DFT results

PBEsol predicts that magnesium metagermanate ilmenite (-3% uniaxial deformation along [0001]) has a ΔE vs. the undeformed cell of 7.318 meV/atom and a uniaxial tensile stress (negative in compression) of -7.974 GPa.
PBEsol gives Na3TeF (Pm-3m) (-1.6% biaxial strain in the (001) plane) a ΔE vs. the undeformed cell of 2.581 meV/atom and an average in-plane stress (tensile positive) of -1.220 GPa.
LDA predicts that delafossite CuGaO2 (R-3m) (+1.6% uniaxial strain along [0001]) has a ΔE vs. the undeformed cell of 3.869 meV/atom and a uniaxial tensile stress (negative in compression) of 7.389 GPa.
LDA gives orthorhombic Li₂CdGeSe₂Te₂ (Fmm2, No. 42) (+1% isotropic strain within the (010) plane) a ΔE vs. the undeformed cell of 0.924 meV/atom and an average in-plane stress (tensile positive) of 0.623 GPa.
PBEsol gives InAl2P2As (P3m1) (+4.5% biaxial strain in the (10-10) plane, other dimensions held) a ΔE vs. the undeformed cell of 46.48 meV/atom and an average in-plane stress (tensile positive) of 6.603 GPa.
PBEsol gives trigonal InAl₂N₃ (P3m1, No. 156) (+3% uniaxial deformation along [0001]) a ΔE vs. the undeformed cell of 11.18 meV/atom and a uniaxial tensile stress (negative in compression) of 10.12 GPa.
LDA predicts that rhombohedral Na₂PbHgCl₆ (R3, No. 146) (+0.75% uniaxial deformation along [11̄00]) has a ΔE vs. the undeformed cell of 0.065 meV/atom and a uniaxial tensile stress (negative in compression) of 0.110 GPa.
EAM (force field) gives orthorhombic TaW₃Mo₄ (Pmmm, No. 47) (+1.5% isotropic strain within the (100) plane) a ΔE vs. the undeformed cell of 10.56 meV/atom and an average in-plane stress (tensile positive) of 6.937 GPa.